- Li4Mg3B2 [No. 187], no spin: r2SCAN meta-GGA shear modulus 16 GPa, Young's modulus 41 GPa
- FeBe5 [No. 216]: DFT (PBE) shear modulus 120 GPa, Young's modulus 281 GPa
- MnFeO(BO3) [No. 62]: r2SCAN+U shear modulus 59 GPa, Young's modulus 156 GPa
- Ti2VB6 [No. 191]: r2SCAN meta-GGA shear modulus 260 GPa, Young's modulus 591 GPa
- KPt2Zn2 [I4/mmm]: r2SCAN meta-GGA shear modulus 27 GPa, Young's modulus 72 GPa
- Re2Al [No. 139]: r2SCAN meta-GGA shear modulus 154 GPa, Young's modulus 390 GPa
- D024 HfPt3 [No. 194]: r2SCAN meta-GGA shear modulus 113.5 GPa, Young's modulus 296 GPa
- Nb2CoRhB2 [No. 11]: r2SCAN meta-GGA shear modulus 138 GPa, Young's modulus 356 GPa
- D024 TiNi3: r2SCAN meta-GGA shear modulus 107 GPa, Young's modulus 276 GPa
- EuBeSi [No. 194]: r2SCAN meta-GGA shear modulus 60.2 GPa, Young's modulus 138 GPa
- CoNiAs2 [No. 164]: r2SCAN meta-GGA shear modulus 64 GPa, Young's modulus 170 GPa
- YbZn2As2 [No. 164]: r2SCAN meta-GGA shear modulus 39 GPa, Young's modulus 98 GPa
- V3S [I-42m]: DFT (PBE) shear modulus 98.9 GPa, Young's modulus 255 GPa
- AcTaO4 [C2/c]: r2SCAN meta-GGA shear modulus 45 GPa, Young's modulus 117 GPa
- Ti2AlB2 [No. 187]: r2SCAN meta-GGA shear modulus 147 GPa, Young's modulus 341 GPa
- LaCoSn [No. 62]: DFT (PBE) shear modulus 35 GPa, Young's modulus 89 GPa